Computed values

lead magnesium zinc telluride PbMgZn₂Te₄ (P3m1)
functional: HSE12
calculated band-gap energy: 1.80 eV